Computed values

At the r2SCAN level, V2Co2Pd (space group P4/mbm, no. 127) shows an occupation n_3d per V atom of 3.9, an EF-referenced center of mass of the occupied V 3d partial DOS of -2.43 eV, an occupation n_3d per Co atom of 7.8, an EF-referenced center of mass of the occupied Co 3d partial DOS of -2.48 eV, an occupation n_4d per Pd atom of 9.2 and an EF-referenced center of mass of the occupied Pd 4d partial DOS of -3.76 eV.
At the r2SCAN level, UMnAsN (space group P4/nmm, no. 129) shows an occupation n_4s per As atom of 1.6, an EF-referenced center of mass of the occupied As 4s partial DOS of -11.61 eV, an occupation n_4p per As atom of 4.0, an EF-referenced center of mass of the occupied As 4p partial DOS of -3.48 eV, an occupation n_2p per N atom of 3.7 and an EF-referenced center of mass of the occupied N 2p partial DOS of -3.77 eV.
At the r²SCAN+U level, Sr2Pb2SmCu3O8 (space group P4/mmm) shows an occupation n_3d per Cu atom of 9.3, a Cu 3d-band center vs. VBM (occupied states) of -3.57 eV, an occupation n_2p per O atom of 5.1 and an O 2p-band center vs. VBM (occupied states) of -2.83 eV.
At the r2SCAN level, Ru2FeGa (space group Fm-3m, no. 225) shows an occupation n_4d per Ru atom of 7.4, an EF-referenced center of mass of the occupied Ru 4d partial DOS of -2.53 eV, an occupation n_3d per Fe atom of 6.4, an EF-referenced center of mass of the occupied Fe 3d partial DOS of -3.63 eV, an occupation n_4s per Ga atom of 1.1 and an EF-referenced center of mass of the occupied Ga 4s partial DOS of -7.44 eV.
According to r²SCAN+rVV10, LaCeBr6 (space group Amm2, no. 38) has an occupation n_5d per La atom of 1.6, an occupation n_4f per La atom of 0.2, a La 4f-band center vs. VBM (occupied states) of -2.55 eV, an occupation n_5d per Ce atom of 1.6, an occupation n_4f per Ce atom of 1.2 and a Ce 4f-band center vs. VBM (occupied states) of -0.24 eV.
At the r2SCAN level, UOsGa5 (space group P4/mmm, no. 123) shows an occupation n_4s per Ga atom of 1.0, an EF-referenced center of mass of the occupied Ga 4s partial DOS of -6.28 eV, an occupation n_4p per Ga atom of 1.8 and an EF-referenced center of mass of the occupied Ga 4p partial DOS of -3.26 eV.
According to r2SCAN, Sc3Hf4N8 (space group C2/m, no. 12) has an occupation n_3d per Sc atom of 1.4, an EF-referenced center of mass of the occupied Sc 3d partial DOS of -3.65 eV, an occupation n_5d per Hf atom of 2.1, an EF-referenced center of mass of the occupied Hf 5d partial DOS of -4.24 eV, an occupation n_2p per N atom of 4.2 and an EF-referenced center of mass of the occupied N 2p partial DOS of -3.83 eV.
According to r²SCAN+rVV10, Ba13Sn8Si6As22 (space group I-42m, no. 121) has an occupation n_4s per As atom of 1.7, an As 4s-band center vs. VBM (occupied states) of -10.21 eV, an occupation n_4p per As atom of 4.1 and an As 4p-band center vs. VBM (occupied states) of -2.27 eV.
At the r²SCAN+rVV10 level, C14H16FeN2O6 (space group P2_1/c, no. 14) shows an occupation n_2p per N atom of 3.2, a N 2p-band center vs. VBM (occupied states) of -6.03 eV, an occupation n_1s per H atom of 0.6, a H 1s-band center vs. VBM (occupied states) of -7.88 eV, an occupation n_3d per Fe atom of 6.1 and a Fe 3d-band center vs. VBM (occupied states) of -3.33 eV.
At the r²SCAN+rVV10 level, RbInTe (space group Cmcm, no. 63) shows an occupation n_4p per Rb atom of 6.0, an EF-referenced center of mass of the occupied Rb 4p partial DOS of -12.38 eV, an occupation n_5s per In atom of 1.3, an EF-referenced center of mass of the occupied In 5s partial DOS of -5.63 eV, an occupation n_5p per In atom of 1.8 and an occupation n_5s per Te atom of 1.7.
At the r2SCAN level, CoIrZnAl (space group F-43m, no. 216) shows an occupation n_3p per Al atom of 2.6 and an EF-referenced center of mass of the occupied Al 3p partial DOS of -4.31 eV.
According to r2SCAN, LaMnGe2 (space group P2_1/m, no. 11) has an occupation n_5d per La atom of 2.1, an EF-referenced center of mass of the occupied La 5d partial DOS of -2.60 eV, an occupation n_4f per La atom of 0.2, an EF-referenced center of mass of the occupied La 4f partial DOS of -1.68 eV, an occupation n_3d per Mn atom of 5.6 and an EF-referenced center of mass of the occupied Mn 3d partial DOS of -3.17 eV.